Simulation summary

theta-phase CuAl2, (112)[1-10] symmetric tilt GB, Ta on Al site, 1 solute atom per 0.83 nm² / GGA-PBEsol (remark: not checked against measurements) / segregation energy at the most stable site, relative to a substitutional site in bulk CuAl2 (negative = favorable segregation) -0.51 eV
Cl on an Al site at the Al-terminated θ-CuAl2(001)/Ta-terminated WC-type TaN(0001) coincidence interface, Γ = 1/1.08 atoms/nm², 3:15 interface supercell, twisted by 15°, TaN lattice strained 0.1% and -3.7% / r²SCAN (remark: not checked against measurements; an idealized interface, with no sites tried inside the TaN; the solute relaxes over 1 Å off that site) / segregation energy at the most stable site, relative to a substitutional site in bulk CuAl2 (negative = favorable segregation) -1.53 eV
Ti_Al at the Al-terminated θ-CuAl2(001)/TiN(001) coincidence interface, solute at an Al site, 1.0 Å from the interface plane, 0.72 nm² of interface per solute atom, matching 1:4 surface unit cells, rotated 0°, TiN at 0.3% and 0.3% strain / r²SCAN (remark: not checked against measurements; an idealized interface, with no sites tried inside the TiN) / segregation energy relative to a substitutional site in bulk CuAl2 (negative = favorable segregation) -0.04 eV